At the r2SCAN level, Nb₃HfC₂As₂ [No. 156] shows a barycentre of the filled part of the As 4s band referenced to the Fermi energy of -11.87 eV, an As 4p electron count per atom (filled states) of 3.6 and a barycentre of the filled part of the As 4p band referenced to the Fermi energy of -3.92 eV.